Computed values

With r2SCAN+rVV10, we obtain for the (0 2 1) surface of monoclinic TeSO4 (Cc, No. 9) a surface energy σ of 0.63 J/m^2. Calculations on the (001) surface of Mn3Co3Ga2 (P-4m2) with DFT (r2SCAN) yield a surface energy σ of 1.87 J/m^2. Calculations on the (0 0 1) surface of orthorhombic Ag5Sn3 (Cmcm, No. 63) with DFT (r2SCAN) yield a surface energy σ of 0.47 J/m^2. With DFT (r2SCAN), we obtain for the (1 3 1) surface of orthorhombic NbMoB (Cmcm, No. 63) a surface energy σ of 3.21 J/m^2. With r2SCAN+rVV10, we obtain for the (01-18) surface of rhombohedral CdAlSbS (R3m, No. 160) a surface energy σ of 0.68 J/m^2. Calculations on the (1 1 3) surface of orthorhombic Mg6Pd (Cmcm, No. 63) with DFT (r2SCAN) yield a surface energy σ of 0.89 J/m^2. With DFT (r2SCAN), we obtain for the (11-22) surface of hexagonal CaAuP (P63/mmc, No. 194) a surface energy σ of 0.89 J/m^2. Calculations on the (1 0 1) surface of tetragonal AgBiOTe (P4/nmm, No. 129) with DFT (r2SCAN) yield a surface energy σ of 0.37 J/m^2. With DFT (r2SCAN), we obtain for the (3 1 0) surface of monoclinic Ho2O2(SO4) (C2/c, No. 15) a surface energy σ of 0.76 J/m^2. With DFT (r2SCAN), we obtain for the (3 1 2) surface of tetragonal ZrMo7 (P4/mmm, No. 123) a surface energy σ of 2.90 J/m^2. With DFT (r2SCAN), we obtain for the (0 0 1) surface of monoclinic Ho2Al3Si2 (C2/m, No. 12) a surface energy σ of 1.30 J/m^2. With r2SCAN+rVV10, we obtain for the (1 3 0) surface of orthorhombic SrPdIn2 (Cmcm, No. 63) a surface energy σ of 0.91 J/m^2.